With HSE06, we obtain for the vacancy–N complex (V_O–N_O) in m-HfO2 a total magnetic moment in charge state +4 of 1 μ_B, a total magnetic moment in charge state +3 of 0 μ_B, a total magnetic moment in charge state +1 of 0 μ_B, a total magnetic moment in charge state 0 of 1 μ_B, a total magnetic moment in charge state -1 of 0 μ_B and a total magnetic moment in charge state -2 of 1 μ_B.